- aluminium arsenate (AlAsO4) (C222_1, orthorhombic), -1% (001) biaxial strain: SevenNet-l3i5 (machine-learned potential) energy relative to the unstrained cell 0.437 meV/atom, mean in-plane stress, positive in tension -0.434 GPa
- hexagonal mercury oxide, +1% uniaxial deformation along [11-20]: r2SCAN+D3(BJ) energy relative to the unstrained cell 0.153 meV/atom, uniaxial stress, positive in tension 0.430 GPa
- InGaWO6 (indium gallium tungsten oxide) (P-31c, trigonal), uniaxial strain ∥ [0001]: -1.5%, transverse dimensions constant: PET-MAD-S 1.6 (machine-learned potential) energy relative to the unstrained cell 1.664 meV/atom, uniaxial stress, positive in tension -3.193 GPa
- Ru4CoAu4 (I4/mmm), -2.4% biaxial strain in the (100) plane: HISS (remark: doubtful) energy relative to the unstrained cell 11.84 meV/atom, mean in-plane stress, positive in tension -5.151 GPa